Task: estimate the r²SCAN result for a Zn atom (bonded to 5 O at 1.97 to 2.10 Å) in amorphous phase of InGaZnO4 (270 K/ps quench) (quenched, defect-free, sample ID 4) (remark: such values missed their lab check; a learned potential made the glass).
Answer: ⁶⁷Zn NMR quadrupolar coupling parameter C_Q -6.8 MHz and ηQ 0.29